| Formula | Space group | Case | Functional | Cell volume per atom [Å3/atom] |
|---|---|---|---|---|
| BGe2As | I-42d | - | HSE06 | 17.8 |
| tetragonal ordered Cd₀.₅Hg₀.₅Se | P4̄m2 | (2,2) superlattice | PBEsol | 28.6 |
| trigonal CdAgLaP₂ | P3m1 | - | PBEsol | 21.6 |
| monoclinic ordered Ba₀.₅Sr₀.₅S₃ | Pc | (2,2) superlattice | HSE06 | 27.1 |